crystal & symmetry & system & method & remark & result \\
\hline
gas-phase reaction PdCp(allyl) + HF → PdCpF + propene & - & - & transition-state theory on r2SCAN-D4//PBE0-D3(BJ) & not checked against measurements; the saddle lies below the separated products; a ground state's spin is unsure; the products need a change of spin; the barrier from the reactants' complex may be much higher & log10 k$_{eff}$ (s⁻¹) per molecule at 100 Pa co-reactant pressure and 200 °C -3.6; log10 k$_{eff}$ (s⁻¹) per molecule at 100 Pa co-reactant pressure and 300 °C -2.4; log10 k$_{eff}$ (s⁻¹) per molecule at 100 Pa co-reactant pressure and 400 °C -1.6 \\
YCoGa5 & P4/mmm & r2SCAN structure & PBEsol + Boltzmann transport with a constant mean free path & the same calculation in r2SCAN missed its lab check; the mean Hall coefficient's sign depends on the scattering that is assumed & Hall carrier concentration n$_{H}$ at 295 K (from the magnitude of the mean R$_{H}$) 5.67 ×10²² cm⁻³; Hall mobility per nm of mean free path at 295 K 0.685 cm² V⁻¹ s⁻¹ \\
decomposition of adsorbed Rh(CH$_{2}$CHCH)(CO)$_{2}$ to adsorbed Rh(CO)$_{2}$ and adsorbed CH$_{2}$CHCH on the Rh(111) surface & - & - & RPBE//rev-vdW-DF2 & DFT didn't follow the whole path & energy barrier for the surface reaction from the adsorbed initial state 0.61 eV \\
ferroelectric o-phase (Pca21) Hf$_{0.5}$Zr$_{0.5}$O$_{2}$ (001) layer between two grounded Ta-terminated TaN (111) contacts & - & 6 cation planes thick, ordered alloy, rock-salt TaN strained to fit the film, abrupt single-domain model, polarization counted from cubic fluorite, at the interface that the polarization points away from & r2SCAN+rVV10 & not checked against measurements; an electrode reconstructed & interfacial O–Ta contact density (O in the film, Ta in the electrode) 22.7 per nm²; length of the shortest contact between oxygen in the film and tantalum in the electrode 2.12 Å; average O(film)–Ta(electrode) contact distance 2.19 Å; interfacial Hf–Ta contact density (Hf in the film, Ta in the electrode) 12.6 per nm²; length of the shortest contact between hafnium in the film and tantalum in the electrode 2.94 Å; average Hf(film)–Ta(electrode) contact distance 3.48 Å \\
hexagonal BN & - & point defect $\mathrm{H_{i}}$, at the measured lattice, charge 0, spin 1/2, about C3v symmetry, nucleus: B with 3 N at 1.44 to 1.45 Å, 2.94 Å from the atom with the most spin, mean of 6 alike & PBEsol on HSE06 geometries & this charge is never the stable one & ¹¹B Fermi contact term A$_{iso}$ -3.11 MHz; A$_{dip}$(¹¹B) (A∥ = A$_{iso}$ + 2A_dip) 0.57 MHz; boron-11 quadrupole coupling constant (QCC) 3.39 MHz; spin-up minus spin-down electron count in the atom's Voronoi cell 0.008 electrons \\
Ca/Ta co-substituted AlN in the layered hexagonal phase, kept flat, with cation-site fractions of 16.7% and 8.33%, respectively & - & fully relaxed Al$_{36}$Ca$_{8}$Ta$_{4}$N$_{48}$ supercell, one special quasi-random structure & HSE06 on r2SCAN+rVV10 geometries & not checked against measurements & E$_{VBM}$ − E$_{VBM}$(wurtzite), aligned at the anions 0.29 eV; shift of the conduction band minimum from its wurtzite-phase value, referenced to the anions -0.49 eV \\
*CH$_{3}$CH$_{2}$CH$_{3}$ → *CH$_{3}$CH$_{2}$CH$_{2}$ + *H on theta-CuAl$_{2}$(001) (Al-terminated) & - & - & RPBE//rev-vdW-DF2 & - & E$_{TS}$ relative to the gas-phase reactant 1.68 eV \\
C & Fd-3m & under a constant hydrostatic pressure of 8 GPa, in shear on (111) along [11-2], other stresses relaxed, stress and strain counted from the hydrostatic state & RPBE & - & Cauchy shear stress at 1.4% shear strain 6.86 GPa; Cauchy shear stress at 3.5% shear strain 16.8 GPa; Cauchy shear stress at 7% shear strain 32.4 GPa; Cauchy shear stress at 10.5% shear strain 46.6 GPa; Cauchy shear stress at 14% shear strain 59.2 GPa; Cauchy shear stress at 17.5% shear strain 70.2 GPa \\
CCHCHCHC(C)CHC(ads) on CN-precovered Ru(0001) with a CN areal density of 2.0 × 10^14 cm⁻² & - & 1.02 nm² of surface per periodic cell & r2SCAN+rVV10//rev-vdW-DF2 & the same calculation in rev-vdW-DF2 missed its lab check on clean surfaces & formation energy relative to CH$_{4}$(g) and H$_{2}$(g) 8.47 eV; change in E$_{ads}$ with respect to the pristine surface (positive = less strongly bound) 0.15 eV \\
one N atom replacing one O atom in amorphous In-Ga-Zn oxide (In:Ga:Zn atomic ratio 1:3:2) & - & original O-site coordination: 1 Ga + 2 In at 1.87, 2.07 and 2.07 Å, respectively & HSE06 (relaxed in HSE06) & a learned potential made the glass; not checked against measurements, and a related check on crystals missed; one site in one model & incorporation energy of ½N$_{2}$ into the O vacancy (initial charge 0, final charge -1, Fermi energy at the CBM, negative if exothermic) 0.85 eV; incorporation energy of ½N$_{2}$ into the O vacancy (initial charge +2, final charge -1, Fermi energy at the CBM, negative if exothermic) -0.77 eV \\
the gas-phase reaction TiBr4 + NH3 → TiBr3(NH2) + HBr & - & - & PBE0-D3(BJ) & not checked against measurements; the barrier from the reactants' complex may be much higher & enthalpy of activation at 298 K (one step, relative to separated reactants) 67.2 kJ mol⁻¹; S(TS) − ΣS(separated reactants) at 298 K and 1 bar, one step -130 J/(mol K) \\
bare Mo(110) surface & - & bis(ethylcyclopentadienyl)ruthenium adsorbed on a full inhibitor layer of butanal (bound by butanal → C4H7O* + ½ H2; 5.9 per nm²), cell footprint 1.54 nm² & rev-vdW-DF2//r2SCAN+rVV10 & not checked against measurements & molecular ΔE$_{ads}$ (negative for binding) -0.54 eV \\
vacuum-separated ZrO$_{2}$ (001) slab containing 6 cation planes and constructed from the non-centrosymmetric orthorhombic structure (space group Pca2_1) & - & c-axis polarization, 1×2 surface periodicity, positive face gaining and negative face losing 1 O²⁻ per 53 Å² & r2SCAN+rVV10 & not checked against measurements & relative polar displacement (film center/bulk, along P$_{bulk}$) 112 %; magnitude of the lateral cation–anion polar displacement at the film's mid-thickness 0.014 Å; polar cation shift u$_{⊥}$ w.r.t. anions (film center, toward the + face) 0.323 Å \\
bare TiN(100) & - & tricarbonyl(cycloheptatriene)molybdenum adsorbed on a full inhibitor layer of butylphosphonic acid (bound by BuPO3H2 → PC4H10O3* + ½ H2; 5.6 per nm²), 1.78 nm² cell & r2SCAN+rVV10 & - & smallest separation between an O atom of the molecule and an H atom of an inhibitor 2.55 Å; Mo height of the precursor above the pristine layer's top heavy atom 4.0 Å; net charge of the adsorbed molecule by Bader charge analysis -0.02 e \\
O$_{4}$SiZr & I4$_{1}$/amd & point defect $\mathrm{C_{i}}$, ground-state configuration along the migration path & r²SCAN & a rival form or path lies close; not checked against measurements & min eig(P$_{ij}$), elastic dipole tensor, q = +4, E$_{F}$ − E$_{VBM}$ = 0 (positive for expansion) 8.3 eV; P$_{2}$ (principal elastic dipole components ordered P$_{1}$ ≤ P$_{2}$ ≤ P$_{3}$, positive = expansive), q = +4, E$_{F}$ = E$_{VBM}$ 13.0 eV; largest elastic dipole eigenvalue at charge +4, Fermi energy at the valence-band maximum (positive if the lattice expands) 21.1 eV \\
wurtzite Al$_{0.67}$Sc$_{0.33}$N alloyed with B at 8.33% of the cation sites & - & (0001) film, 0% biaxial strain, one Al$_{28}$Sc$_{16}$B$_{4}$N$_{48}$ SQS, single-domain & LDA & the same calculation in r2SCAN+rVV10 missed its lab check & d$_{33}$,eff of a clamped film along the film normal 14.57 pm/V \\
CF$_{2}$ on fluorinated rutile SnO$_{2}$(110) (4.7 terminal F and 4.7 bridging F per nm²) & - & non-dissociative adsorption, θ = 0.78 nm⁻² & r2SCAN+rVV10 & at best metastable, as a reacted form is lower in r2SCAN+rVV10; a bond of the surface opens & shortest C-Sn bond length between adsorbate and surface 2.23 Å; shortest C-F bond length between adsorbate and surface 1.53 Å; largest-magnitude change in C-F bond length on adsorption (signed) -0.007 Å \\
dried amorphous SiO$_{2}$ substrate with exposed, strained silicon sites and 1.4 × 10¹⁴ free OH groups per cm² & - & surface O atom (bonded to Si, and to Xe of the adsorbate; 0.8 Å below the adsorbate-free surface's top heavy atom) beside reacted XeF2 (split into FXe (on O) and F (on Si)), coverage 0.69 × 10¹⁴ cm⁻² & r2SCAN on r2SCAN+rVV10 geometries & one small patch, and a learned potential made the glass; the surface is metastable, as it has a lower form; other products may be lower & Q$_{Bader}$ of O (ground state) -1.29 e; final-state Bader charge of O, including the core-hole charge -0.79 e \\
the gas-phase reaction WF6 + SiCl(OSiH3)3 → WClF5 + SiF(OSiH3)3 & - & second reactant: a molecular model of a chloride; surface modeled: silica & ωB97M-V//ωB97X-D3(BJ) & - & Eckart tunnelling correction κ for the highest-energy TS at 100 °C 1; Eckart tunnelling correction κ for the highest-energy TS at 200 °C 1; Eckart tunnelling correction κ for the highest-energy TS at 300 °C 1; Eckart tunnelling correction κ for the highest-energy TS at 400 °C 1 \\
gas-phase ion-pair dissociation e⁻ + MoOS → MoO⁺ + S⁻ + e⁻ & - & - & PBE0-D3(BJ)//ωB97X-D3(BJ) & not checked against measurements; a ground state's spin is unsure & thermodynamic threshold (T = 0 K) 10.24 eV \\
tetragonal (P42/nmc) ZrO$_{2}$ doped with 6.25 at.% Ce (cation basis) & - & polar-phase (001) in-plane lattice, ε$_{∥}$ = -1%, this phase in its lowest-energy epitaxial orientation, single quasirandom Zr$_{30}$Ce$_{2}$O$_{64}$ supercell & LDA & not checked against measurements & ⟨ε$_{∞}$⟩ 5.73 \\
gaseous AlCl⁻ & - & doublet, anion of: aluminium monochloride & ωB97X-D3(BJ) & more diffuse functions might bind the anion more & zero-point energy E$_{ZP}$ 0.022 eV; harmonic vibrational frequency 350 cm^-1 \\
antipolar orthorhombic (Pbca) ZrO2 with Ga on 12.5% of the cation sites and Ta on 12.5% of the cation sites & - & stress-free, one quasi-random Zr24Ga4Ta4O64 cell & GGA-PBEsol & not checked against measurements & ΔE relative to the polar Pca2_1 phase 16.7 meV per formula unit \\
amorphous phase of In-Ga-Zn-O with 5:1:6 cation stoichiometry & - & O atom (bonded to 2 In, 1 Ga and 1 Zn; 3.48 Å from the defect) at an O vacancy (charge 0; the missing O was bonded to 2 In, 1 Ga and 1 Zn; nearest metals Ga at 1.6 Å, In at 1.8 Å, Zn at 2.3 Å, In at 2.7 Å and In at 3.5 Å) & r²SCAN & not checked against measurements; a learned potential made the glass; with the core hole its sign may differ & ΔE$_{B}$(O 1s, initial state) with respect to the pristine-film O average 0.24 eV; initial-state O 1s core-level binding energy shift relative to the same atom in the defect-free structure -0.31 eV \\
gaseous Ti(NMe2)2(OH)2 & - & name: bis(dimethylamido)dihydroxotitanium & ωB97M-V without VV10//ωB97X-D3(BJ) & - & permanent dipole moment 1.06 D \\
wurtzite OZn & P6$_{3}$mc & point defect $\mathrm{N_{O}}$, +1 charge state, S = 1, near-C1 symmetry & HSE & such values missed their lab check; this charge is never the stable one; not corrected for spin contamination & axial ZFS D$_{SS}$ from the spin-spin interaction alone 32346 MHz; magnitude of the transverse zero-field splitting from dipolar spin-spin coupling alone 385 MHz \\
gaseous TiI3 & - & - & ωB97M-V//PBE0-D3(BJ) & - & multiplicity of the most stable spin state 2 \\
rocksalt HfN & - & after r2SCAN structural relaxation & r²SCAN & - & Sharvin conductance per unit area through the (001) plane 1.07 ×10¹⁵ S/m²; Sharvin conductance per unit area through the (110) plane 1.16 ×10¹⁵ S/m²; Sharvin conductance per unit area through the (111) plane 1.19 ×10¹⁵ S/m² \\
Zr2Al3 & Fdd2 & - & r2SCAN+rVV10//rev-vdW-DF2 & - & enthalpy of formation at 298 K (harmonic approximation) -0.580 eV/atom \\
H-capped silicon (100)-(2×1) surface, one H on each atom of the dimers & - & reaction Si-H* + RuCp2 → Si-Ru(C5H5)* + CpH (RuCp2 = bis(cyclopentadienyl)ruthenium), cell footprint 1.18 nm², gas pressure set to 10 Pa & transition-state theory on HSE06-D3(BJ)//r2SCAN+rVV10 & not checked against measurements & E$_{a}$ for desorption of the gaseous product (Arrhenius, 250 °C) 0.63 eV; log10 of the rate coefficient for desorption of the gaseous product in s⁻¹ at 250 °C 12.1 \\
elementary step C$_{2}$H$_{2}$* → CHC* + H* on the Si-terminated (011) surface of IrSi (axes b < a < c) & - & - & harmonic transition-state theory on r2SCAN+rVV10//rev-vdW-DF2 & the same calculation in rev-vdW-DF2 missed its lab check on barriers & log₁₀ of the forward rate constant k$_{f}$ (s⁻¹) at 200 °C -0.6; log₁₀ of the forward rate constant k$_{f}$ (s⁻¹) at 300 °C 1.9; log₁₀ of the forward rate constant k$_{f}$ (s⁻¹) at 400 °C 3.7; log₁₀(k_−1/s⁻¹), reverse step, per site with θ = 1 for each reacting adsorbate, T = 300 °C 4.5; log10 of the fraction of gas-phase collisions with the surface that lead to reaction at 300 °C 0.0 \\
H2 adsorbed on Ir(111) precovered with 23.3 B per nm² & - & 1.03 nm² cell & RPBE//rev-vdW-DF2 & the same calculation in rev-vdW-DF2 missed its lab check on clean surfaces; the search may have missed a lower arrangement of the layer & adsorption energy ΔE$_{ads}$ (exothermic negative) 0.03 eV; change in E$_{ads}$ with respect to the pristine surface (positive = less strongly bound) 0.01 eV \\